First-principles data

With HSE06, we obtain for Ac2OH4 (R-3m) a calculated direct band gap of 4.071 eV, a polycrystalline shear modulus in the Voigt-Reuss-Hill approximation of 32.40 GPa, an E_VRH of 85.84 GPa, an elastic modulus C11 of 154.0 GPa, an elastic modulus C12 of 83.44 GPa and an elastic modulus C13 of 34.92 GPa. With HSE06, we obtain for CaLa2O4 (Cmcm) a calculated direct band gap of 4.189 eV. Calculations on SrPdTe (I41md) with HSE06 yield a calculated direct band gap of 0.980 eV. Calculations on Pb5GeO8 (P-1) with LAK yield a calculated direct band gap of 2.817 eV. With AK13, we obtain for CsAuSe2 (P4/mbm) (at 1 GPa) a calculated direct band gap of 1.864 eV. Calculations on GeH3Cl (Cmc21) (+2% biaxial strain in the (001) plane) with HSE06+D3 yield a calculated direct band gap of 6.315 eV, a harmonic average of the effective mass of holes over crystal directions of 1.585 mₑ, a strain energy per atom of 0.194 meV atom⁻¹ and a mean in-plane stress σ∥ (positive = tensile) of 0.193 GPa. Calculations on Cu2GaAlO4 (P-3m1) (+1.6% biaxial (0001) strain at constant perpendicular cell length) with PBEsol yield a calculated direct band gap of 2.036 eV. With DD-RSH-CAM, we obtain for C8H8N4O2 (P21/c) (at 2 GPa) a calculated direct band gap of 7.313 eV. Calculations on CdBeZn2S4 (I-42m) with optB86b-vdW yield a calculated direct band gap of 2.291 eV. With r²SCAN, we obtain for K2HgSiTe4 (I-42m) (under uniaxial strain of -0.75% in the [001] direction) a calculated direct band gap of 1.158 eV. Calculations on Mg2HgZnS4 (I-42m) with vdW-DF-cx yield a calculated direct band gap of 1.881 eV. With HSE06, we obtain for Sr2Y2O5 (P4/mmm) (cell parameters taken from Sr2Sc2O5) a calculated direct band gap of 4.276 eV and a 50th-percentile optical transition energy of 10.33 eV. With r²SCAN, we obtain for Cd7Se5Te2 (R3m) a calculated direct band gap of 0.517 eV. With HSE06, we obtain for NaGaCr2O8 (C2/m) (+3.6% biaxial strain in the (100) plane) a calculated direct band gap of 3.723 eV, a strain energy per atom of 10.31 meV atom⁻¹ and a mean in-plane stress σ∥ (positive = tensile) of 3.323 GPa. Calculations on MgCd4Zn3S8 (P3m1) (under uniaxial strain of -1.6% in the [0001] direction) with HSE06 yield a calculated direct band gap of 2.458 eV. With DSH, we obtain for CIN (P4/nmm) a calculated direct band gap of 7.612 eV.